Calculated properties

When CdGaAlSeS2Te in #1 is calculated with HISS, the theoretical minimum direct band gap is 3.009 eV, the Voigt–Reuss–Hill shear modulus is 22.85 GPa, the Young's modulus E in the Hill approximation is 57.84 GPa, the ν (Hill average) is 0.266, the longitudinal acoustic velocity (polycrystalline average) is 4.029 km s⁻¹ and the transverse wave speed cT in a polycrystalline solid is 2.276 km s⁻¹.
We ran LC-ωPBE on Ag2Pb2S3 in #12 and found that its Debye temperature from elastic wave velocities is 183.4 K.
We ran DFT (PBEsol) on Nb2GaAl3 in R-3m (at 3 GPa) and found that its mean atomic volume is 15.1 A^3/atom.
We ran AM05 on PtAu in Pm-3m (remark: without LO-TO splitting) and found that its highest Γ-point phonon frequency is 161 cm^-1.
We ran r2SCAN+D3(BJ) on K2AcLaTe4 in #10 and found that its low-frequency dielectric constant is 11.3.
We ran PET-OMat-S (machine-learned potential) on Ti2Nb3N5 in #187 and found that its lowest Γ-point phonon frequency excluding acoustic modes (imaginary reported as negative) is 106.0 cm^-1.
We ran HISS on In2GaAlSb4 in #38 and found that its theoretical band-gap energy is 0.91 eV.
We ran PET-OMat-S (machine-learned potential) on RbNaZn2Sb2 in P-3m1 and found that its bulk modulus B is 24 GPa.